Computed values

indium zinc oxide (amorphous, 1 In per 3 Zn), O atom (bonded to 4 Zn; 2.55 Å from the defect) at an O vacancy (charge 0; the missing O was bonded to 1 In and 3 Zn; nearest metals Zn at 1.6 Å, Zn at 1.8 Å, In at 1.9 Å, Zn at 3.1 Å and Zn at 3.2 Å) by DFT (r2SCAN) (remark: not checked against measurements; a learned potential made the glass; it may ionize in a larger cell; with the core hole its sign may differ) => initial-state O 1s core-level binding energy shift relative to the O average in the defect-free film 0.21 eV, O 1s BE shift (initial state only, same atom, defective minus pristine) 0.18 eV
low-density non-crystalline InGaZnO4 (mass density 4.75 g/cm³), O atom (bonded to 4 Zn; 2.63 Å from the defect) at an O vacancy holding one H (charge -1; as H on metal; the missing O was bonded to 1 In and 2 Ga; nearest metals Ga at 1.6 Å, Ga at 1.8 Å, In at 2.3 Å, Zn at 3.2 Å and Zn at 3.2 Å) by DFT (r2SCAN) (remark: not checked against measurements; a learned potential made the glass; metals trap two of the electrons, and in HSE06 such forms are almost never as stable as charge +1; without the cell's charged background, about 0.2 eV higher per unit of positive charge; with the core hole its sign may differ) => initial-state O 1s core-level binding energy shift relative to the O average in the defect-free film -0.27 eV, O 1s BE shift (initial state only, same atom, defective minus pristine) -0.21 eV
indium gallium oxide (amorphous, 1 In per 5 Ga), O atom (bonded to 1 In and 2 Ga; 2.97 Å from the defect) at an O vacancy (charge +2; the missing O was bonded to 3 Ga; nearest metals Ga at 2.0 Å, Ga at 2.1 Å, Ga at 2.5 Å, In at 3.0 Å and Ga at 3.3 Å) by DFT (r2SCAN) (remark: not checked against measurements; a learned potential made the glass; without the cell's charged background, about 0.2 eV higher per unit of positive charge; with the core hole its sign may differ) => initial-state O 1s core-level binding energy shift relative to the O average in the defect-free film -0.24 eV, O 1s BE shift (initial state only, same atom, defective minus pristine) 0.34 eV
amorphous multicomponent oxide with In, Ga and Zn cations in a mole ratio of 5:1:3, O atom (bonded to 1 In, 1 Ga and 2 Zn; 3.20 Å from the defect) at an O vacancy holding two H (charge +2; as one H on metal and a hydroxyl; the missing O was bonded to 3 In and 1 Ga; nearest metals Ga at 1.8 Å, In at 2.3 Å, In at 2.3 Å, In at 2.3 Å and In at 3.5 Å) by DFT (r2SCAN) (remark: not checked against measurements; a learned potential made the glass; without the cell's charged background, about 0.2 eV higher per unit of positive charge; with the core hole its sign may differ) => initial-state O 1s core-level binding energy shift relative to the O average in the defect-free film 0.53 eV, O 1s BE shift (initial state only, same atom, defective minus pristine) 0.15 eV
Ga2O3 in the amorphous phase, O atom (bonded to 3 Ga; 2.24 Å from the defect) at an O vacancy holding two H (charge 0; as two H on metals; the missing O was bonded to 3 Ga; nearest metals Ga at 1.7 Å, Ga at 1.9 Å, Ga at 2.1 Å, Ga at 2.9 Å and Ga at 3.2 Å) by DFT (r2SCAN) (remark: not checked against measurements; a learned potential made the glass; with the core hole its sign may differ) => initial-state O 1s core-level binding energy shift relative to the O average in the defect-free film 0.18 eV, O 1s BE shift (initial state only, same atom, defective minus pristine) -0.23 eV
amorphous multicomponent oxide with In, Ga and Zn cations in a mole ratio of 2:1:1, O atom (bonded to 2 In and 1 Zn; 3.04 Å from the defect) at an O vacancy holding two H (charge +2; as one H on metal and a hydroxyl; the missing O was bonded to 2 Ga and 1 Zn; nearest metals Ga at 1.8 Å, Ga at 1.9 Å, Zn at 2.1 Å, Ga at 2.5 Å and Ga at 3.7 Å) by DFT (r2SCAN) (remark: not checked against measurements; a learned potential made the glass; without the cell's charged background, about 0.2 eV higher per unit of positive charge; with the core hole its sign may differ) => initial-state O 1s core-level binding energy shift relative to the O average in the defect-free film -0.07 eV, O 1s BE shift (initial state only, same atom, defective minus pristine) 0.37 eV
indium zinc oxide (amorphous, 1 In per 1 Zn), O atom (bonded to 4 In; 3.30 Å from the defect) at an O vacancy (charge 0; the missing O was bonded to 1 In and 3 Zn; nearest metals In at 1.5 Å, Zn at 1.7 Å, Zn at 2.4 Å, Zn at 2.4 Å and In at 3.4 Å) by DFT (r2SCAN) (remark: not checked against measurements; a learned potential made the glass; with the core hole its sign may differ) => initial-state O 1s core-level binding energy shift relative to the O average in the defect-free film -0.11 eV, O 1s BE shift (initial state only, same atom, defective minus pristine) 0.05 eV
amorphous multicomponent oxide with In, Ga and Zn cations in a mole ratio of 4:1:1, O atom (bonded to 2 In and 2 Ga; 2.86 Å from the defect) at an O vacancy holding one H (charge -1; as H on metal; the missing O was bonded to 3 In and 1 Ga; nearest metals In at 1.6 Å, In at 1.7 Å, In at 2.5 Å, In at 3.3 Å and In at 3.4 Å) by DFT (r2SCAN) (remark: not checked against measurements; a learned potential made the glass; it may ionize in a larger cell; metals trap two of the electrons, and in HSE06 such forms are almost never as stable as charge +1; without the cell's charged background, about 0.2 eV higher per unit of positive charge; with the core hole its sign may differ) => initial-state O 1s core-level binding energy shift relative to the O average in the defect-free film 0.23 eV, O 1s BE shift (initial state only, same atom, defective minus pristine) -0.11 eV
amorphous multicomponent oxide with In, Ga and Zn cations in a mole ratio of 1:2:1, O atom (bonded to 1 In and 2 Ga; 3.47 Å from the defect) at an O vacancy (charge 0; the missing O was bonded to 1 In, 2 Ga and 1 Zn; nearest metals Ga at 1.6 Å, In at 1.7 Å, Ga at 2.1 Å, Zn at 2.5 Å and Zn at 3.6 Å) by DFT (r2SCAN) (remark: not checked against measurements; a learned potential made the glass; with the core hole its sign may differ) => initial-state O 1s core-level binding energy shift relative to the O average in the defect-free film 0.45 eV, O 1s BE shift (initial state only, same atom, defective minus pristine) 0.13 eV
amorphous multicomponent oxide with In, Ga and Zn cations in a mole ratio of 1:3:6, O atom (neighbours Ga at 1.85 Å (which has 4 O), Zn at 2.00 Å (4 O), Zn at 2.03 Å (3 O), In at 2.32 Å (5 O); 2.37 Å from the defect) at an O vacancy holding one H (charge -1; as H on metal; the missing O was bonded to 2 Ga and 2 Zn; nearest metals Ga at 1.8 Å, Ga at 2.2 Å, Zn at 2.4 Å, Zn at 2.6 Å and Zn at 2.9 Å) by DFT (r2SCAN) (remark: not checked against measurements; a learned potential made the glass; metals trap two of the electrons, and in HSE06 such forms are almost never as stable as charge +1; without the cell's charged background, about 0.2 eV higher per unit of positive charge; with the core hole its sign may differ) => initial-state O 1s core-level binding energy shift relative to the O average in the defect-free film 0.20 eV, O 1s BE shift (initial state only, same atom, defective minus pristine) -0.53 eV
amorphous multicomponent oxide with In, Ga and Zn cations in a mole ratio of 4:2:3, O atom (bonded to 1 In and 2 Ga; 3.40 Å from the defect) at interstitial H (charge +1; as a hydroxyl; nearest metals Zn at 2.5 Å, In at 2.6 Å, Ga at 2.6 Å, In at 3.3 Å and Ga at 3.4 Å) by DFT (r2SCAN) (remark: not checked against measurements; a learned potential made the glass; includes a lasting rearrangement of the glass; without the cell's charged background, about 0.2 eV higher per unit of positive charge; with the core hole its sign may differ) => initial-state O 1s core-level binding energy shift relative to the O average in the defect-free film -0.23 eV, O 1s BE shift (initial state only, same atom, defective minus pristine) -0.02 eV
gallium zinc oxide (amorphous, 5 Ga per 1 Zn), O atom (bonded to 2 Ga and 2 Zn; 3.19 Å from the defect) at interstitial H (charge +1; as a hydroxyl; nearest metals Zn at 2.4 Å, Ga at 2.6 Å, Ga at 2.6 Å, Zn at 2.8 Å and Zn at 2.8 Å) by DFT (r2SCAN) (remark: not checked against measurements; a learned potential made the glass; without the cell's charged background, about 0.2 eV higher per unit of positive charge; with the core hole its sign may differ) => initial-state O 1s core-level binding energy shift relative to the O average in the defect-free film 0.08 eV, O 1s BE shift (initial state only, same atom, defective minus pristine) -0.01 eV
amorphous multicomponent oxide with In, Ga and Zn cations in a mole ratio of 2:1:2, O atom (bonded to 1 Ga and 3 Zn; 3.11 Å from the defect) at interstitial H (charge +1; as a hydroxyl; nearest metals Ga at 2.4 Å, In at 2.4 Å, In at 2.7 Å, Zn at 2.8 Å and Zn at 3.0 Å) by DFT (r2SCAN) (remark: not checked against measurements; a learned potential made the glass; without the cell's charged background, about 0.2 eV higher per unit of positive charge; with the core hole its sign may differ) => initial-state O 1s core-level binding energy shift relative to the O average in the defect-free film 0.62 eV, O 1s BE shift (initial state only, same atom, defective minus pristine) 0.56 eV
amorphous In-Zn oxide (In:Zn = 1:2), O atom (bonded to 1 In and 3 Zn; 3.72 Å from the defect) at an O vacancy (charge +2; the missing O was bonded to 3 In and 1 Zn; nearest metals In at 2.3 Å, Zn at 2.5 Å, In at 2.7 Å, In at 3.2 Å and In at 3.3 Å) by DFT (r2SCAN) (remark: not checked against measurements; a learned potential made the glass; without the cell's charged background, about 0.2 eV higher per unit of positive charge; with the core hole its sign may differ) => initial-state O 1s core-level binding energy shift relative to the O average in the defect-free film 0.20 eV, O 1s BE shift (initial state only, same atom, defective minus pristine) 0.05 eV
amorphous multicomponent oxide with In, Ga and Zn cations in a mole ratio of 3:1:2, O atom (bonded to 1 In and 2 Ga; 3.95 Å from the defect) at interstitial H (charge -1; as H on metal; nearest metals In at 1.8 Å, In at 2.1 Å, Zn at 2.6 Å, Ga at 3.1 Å and In at 3.2 Å) by DFT (r2SCAN) (remark: not checked against measurements; a learned potential made the glass; usually not the lowest form at this charge; without the cell's charged background, about 0.2 eV higher per unit of positive charge; with the core hole its sign may differ) => initial-state O 1s core-level binding energy shift relative to the O average in the defect-free film 0.12 eV, O 1s BE shift (initial state only, same atom, defective minus pristine) 0.01 eV
amorphous multicomponent oxide with In, Ga and Zn cations in a mole ratio of 1:3:2, O atom (bonded to 2 In and 2 Ga; 2.39 Å from the defect) at an O vacancy (charge 0; the missing O was bonded to 1 In, 1 Ga and 2 Zn; nearest metals Ga at 1.5 Å, Zn at 1.5 Å, Zn at 2.3 Å, In at 2.7 Å and Ga at 3.4 Å) by DFT (r2SCAN) (remark: not checked against measurements; a learned potential made the glass; with the core hole its sign may differ) => initial-state O 1s core-level binding energy shift relative to the O average in the defect-free film 0.39 eV, O 1s BE shift (initial state only, same atom, defective minus pristine) -0.01 eV
amorphous multicomponent oxide with In, Ga and Zn cations in a mole ratio of 3:2:1, O atom (bonded to 2 In and 1 Zn; 3.36 Å from the defect) at interstitial H (charge +1; as a hydroxyl; nearest metals Ga at 2.4 Å, Zn at 2.5 Å, Ga at 3.1 Å, In at 3.2 Å and Zn at 3.7 Å) by DFT (r2SCAN) (remark: not checked against measurements; a learned potential made the glass; without the cell's charged background, about 0.2 eV higher per unit of positive charge; with the core hole its sign may differ) => initial-state O 1s core-level binding energy shift relative to the O average in the defect-free film -0.11 eV, O 1s BE shift (initial state only, same atom, defective minus pristine) 0.26 eV
amorphous multicomponent oxide with In, Ga and Zn cations in a mole ratio of 1:1:2, O atom (bonded to 1 In, 1 Ga and 2 Zn; 2.97 Å from the defect) at an O vacancy holding one H (charge +1; as H on metal; the missing O was bonded to 2 In and 2 Zn; nearest metals Zn at 1.8 Å, In at 2.1 Å, In at 2.3 Å, Zn at 2.5 Å and In at 3.1 Å) by DFT (r2SCAN) (remark: not checked against measurements; a learned potential made the glass; without the cell's charged background, about 0.2 eV higher per unit of positive charge; with the core hole its sign may differ) => initial-state O 1s core-level binding energy shift relative to the O average in the defect-free film 0.36 eV, O 1s BE shift (initial state only, same atom, defective minus pristine) 0.35 eV
amorphous Ga-Zn oxide (Ga:Zn = 1:5), O atom (bonded to 1 Ga and 2 Zn; 3.40 Å from the defect) at interstitial H (charge +1; as a hydroxyl; nearest metals Zn at 2.4 Å, Zn at 2.6 Å, Zn at 2.6 Å, Zn at 2.6 Å and Zn at 2.7 Å) by DFT (r2SCAN) (remark: not checked against measurements; a learned potential made the glass; without the cell's charged background, about 0.2 eV higher per unit of positive charge; with the core hole its sign may differ) => initial-state O 1s core-level binding energy shift relative to the O average in the defect-free film -0.14 eV, O 1s BE shift (initial state only, same atom, defective minus pristine) -0.02 eV
amorphous In-Ga-Zn oxide (In:Ga:Zn = 1:1:4), O atom (bonded to 2 In and 1 Zn; 3.16 Å from the defect) at interstitial H (charge -1; as H on metal; nearest metals Zn at 1.6 Å, Zn at 1.7 Å, Zn at 2.9 Å, Ga at 3.2 Å and In at 3.5 Å) by DFT (r2SCAN) (remark: not checked against measurements; a learned potential made the glass; usually not the lowest form at this charge; includes a lasting rearrangement of the glass; without the cell's charged background, about 0.2 eV higher per unit of positive charge; with the core hole its sign may differ) => initial-state O 1s core-level binding energy shift relative to the O average in the defect-free film -0.18 eV, O 1s BE shift (initial state only, same atom, defective minus pristine) 0.08 eV
amorphous multicomponent oxide with In, Ga and Zn cations in a mole ratio of 1:4:1, O atom (bonded to 1 In, 2 Ga and 1 Zn; 3.27 Å from the defect) at an O vacancy (charge +2; the missing O was bonded to 1 In and 2 Ga; nearest metals Ga at 1.7 Å, Ga at 2.1 Å, In at 2.8 Å, Zn at 3.0 Å and Ga at 3.4 Å) by DFT (r2SCAN) (remark: not checked against measurements; a learned potential made the glass; without the cell's charged background, about 0.2 eV higher per unit of positive charge; with the core hole its sign may differ) => initial-state O 1s core-level binding energy shift relative to the O average in the defect-free film 0.42 eV, O 1s BE shift (initial state only, same atom, defective minus pristine) 0.09 eV
amorphous multicomponent oxide with In, Ga and Zn cations in a mole ratio of 5:1:6, O atom (bonded to 1 In, 1 Ga and 2 Zn; 2.68 Å from the defect) at an O vacancy holding two H (charge 0; as two H on metals; the missing O was bonded to 1 In, 1 Ga and 1 Zn; nearest metals Zn at 1.9 Å, Ga at 1.9 Å, In at 2.3 Å, Zn at 3.4 Å and Zn at 3.5 Å) by DFT (r2SCAN) (remark: not checked against measurements; a learned potential made the glass; with the core hole its sign may differ) => initial-state O 1s core-level binding energy shift relative to the O average in the defect-free film 0.36 eV, O 1s BE shift (initial state only, same atom, defective minus pristine) 0.13 eV
amorphous multicomponent oxide with In, Ga and Zn cations in a mole ratio of 2:1:3, O atom (bonded to 2 In and 2 Zn; 2.78 Å from the defect) at an O vacancy (charge 0; the missing O was bonded to 1 In and 2 Zn; nearest metals In at 1.2 Å, Zn at 2.3 Å, Zn at 2.4 Å, In at 3.0 Å and Zn at 3.1 Å) by DFT (r2SCAN) (remark: not checked against measurements; a learned potential made the glass; includes a lasting rearrangement of the glass; with the core hole its sign may differ) => initial-state O 1s core-level binding energy shift relative to the O average in the defect-free film -0.31 eV, O 1s BE shift (initial state only, same atom, defective minus pristine) 0.37 eV
indium zinc oxide (amorphous, 2 In per 1 Zn), O atom (bonded to 2 In and 1 Zn; 3.27 Å from the defect) at an O vacancy (charge +2; the missing O was bonded to 3 In; nearest metals In at 2.1 Å, In at 2.6 Å, In at 3.4 Å, In at 3.5 Å and In at 3.5 Å) by DFT (r2SCAN) (remark: not checked against measurements; a learned potential made the glass; without the cell's charged background, about 0.2 eV higher per unit of positive charge; with the core hole its sign may differ) => initial-state O 1s core-level binding energy shift relative to the O average in the defect-free film -0.54 eV, O 1s BE shift (initial state only, same atom, defective minus pristine) -0.09 eV
In2O3 in the amorphous phase, O atom (neighbours In at 2.13 Å (which has 5 O), In at 2.24 Å (5 O), In at 2.29 Å (5 O), In at 2.52 Å (6 O); 2.71 Å from the defect) at an O vacancy (charge +2; the missing O was bonded to 3 In; nearest metals In at 2.2 Å, In at 2.4 Å, In at 2.6 Å, In at 3.2 Å and In at 3.6 Å) by DFT (r2SCAN) (remark: not checked against measurements; a learned potential made the glass; without the cell's charged background, about 0.2 eV higher per unit of positive charge; with the core hole its sign may differ) => initial-state O 1s core-level binding energy shift relative to the O average in the defect-free film 0.46 eV, O 1s BE shift (initial state only, same atom, defective minus pristine) 0.41 eV
gallium zinc oxide (amorphous, 2 Ga per 1 Zn), O atom (bonded to 3 Ga; 3.43 Å from the defect) at interstitial H (charge -1; as a hydroxyl; nearest metals Ga at 2.5 Å, Ga at 2.5 Å, Zn at 2.6 Å, Zn at 2.7 Å and Ga at 3.1 Å) by DFT (r2SCAN) (remark: not checked against measurements; a learned potential made the glass; metals trap two of the electrons, and in HSE06 such forms are almost never as stable as charge +1; includes a lasting rearrangement of the glass; without the cell's charged background, about 0.2 eV higher per unit of positive charge; with the core hole its sign may differ) => initial-state O 1s core-level binding energy shift relative to the O average in the defect-free film -0.50 eV, O 1s BE shift (initial state only, same atom, defective minus pristine) -0.51 eV
amorphous multicomponent oxide with In, Ga and Zn cations in a mole ratio of 2:2:1, O atom (bonded to 2 In and 1 Ga; 3.63 Å from the defect) at interstitial H (charge -1; as a hydroxyl; nearest metals In at 2.6 Å, Ga at 2.7 Å, In at 2.8 Å, In at 2.9 Å and In at 2.9 Å) by DFT (r2SCAN) (remark: not checked against measurements; a learned potential made the glass; the structure isn't a minimum in HSE06; metals trap two of the electrons, and in HSE06 such forms are almost never as stable as charge +1; includes a lasting rearrangement of the glass; without the cell's charged background, about 0.2 eV higher per unit of positive charge; with the core hole its sign may differ) => initial-state O 1s core-level binding energy shift relative to the O average in the defect-free film -0.01 eV, O 1s BE shift (initial state only, same atom, defective minus pristine) -0.01 eV